Computed values

NbWMo2Te8 in No. 187 by PBE (remark: doubtful: it includes the strain energy of another functional's geometry) => heat of formation -0.26 eV/atom
Al2CS in R3m by PET-OMAD-S (machine-learned potential) => heat of formation -0.45 eV/atom
Sn2SeO3 in No. 166 by r2SCAN => heat of formation -1.33 eV/atom
Sc2AlInN4 in No. 10 by MACE-MPA-0 (machine-learned potential) => heat of formation -1.13 eV/atom